Calculated properties

Formula, Space group, Case, Functional, Volume [Å3/atom]
RbSnBr3, "Pm-3m, #221", -, PET-MAD-S 1.6+D3(BJ) (machine-learned potential), 38
Mg3ZnS4, Cmmm, at 6 GPa, PET-OMat-S (machine-learned potential), 16